Simulation summary

With r2SCAN+rVV10, we obtain for RbNaLi4Sb2 (space group R-3m) a net moment of 0.0 μB per atom. Calculations on GeSbTi (space group P4/nmm) with r2SCAN yield a net moment of 0.0 μB per atom.